When a nanosheet of Zr2S3Se (Pmn21) (1 ML) is calculated with rVV10, the E_form is -1.5 eV per atom.

We ran AM05 on Hf3Ir3Co3Al2In (Imm2) (remark: doubtful: it includes the strain energy of another functional's geometry) and found that its E_form is -0.7 eV per atom.

When Ag4C4N4TeS3 (Pm) is calculated with r2SCAN, the E_form is 0.2 eV per atom.

We ran PET-MAD-S 1.6 (machine-learned potential) on Hg3Cd2STe4 (Cm) and found that its E_form is -0.4 eV per atom.